TASK predicts that hexagonal CsZnP (cesium zinc phosphide) in P6_3/mmc has a m_e* of 0.40 m_0.

PBEsol+D3(BJ) predicts that trigonal InAl5P4As2 in P3m1 has a m_e* of 0.33 m_0.

DFT (PBEsol) predicts that tetragonal ScIn4N5 (scandium indium nitride) in I-4m2 (remark: doubtful: the gap is so narrow that the bands may be inverted) has a m_e* of 0.07 m_0.

WC predicts that BeZn3S4 in P-43m has a m_e* of 0.22 m_0.

mTASK gives cubic TaIrSi (tantalum iridium silicide) in F-43m a m_e* of 0.26 m_0.

TASK predicts that AgBiW2O8 in I-4 has a m_e* of 1.34 m_0.

optPBE-vdW gives tetragonal AgCd2GaTe4 (silver cadmium gallium telluride) in I-42m (remark: doubtful: the gap is so narrow that the bands may be inverted) a m_e* of 0.03 m_0.

HSE06+D3(BJ) predicts that triclinic PtSe2I6 in P-1 has a m_e* of 0.17 m_0.

r²SCAN+rVV10 gives cubic Sr6HfO8 (strontium hafnium oxide) in Fm-3m a m_e* of 0.50 m_0.

r²SCAN+D3(BJ) predicts that cubic Rb2CaZnF6 (rubidium calcium zinc fluoride) in Fm-3m has a m_e* of 0.50 m_0.

rVV10 predicts that rhombohedral Sc2Se2Te in R3m has a m_e* of 0.50 m_0.

DFT-LDA gives tetragonal Sc2InGa2N5 (scandium indium gallium nitride) in I4mm (remark: doubtful) a m_e* of 0.11 m_0.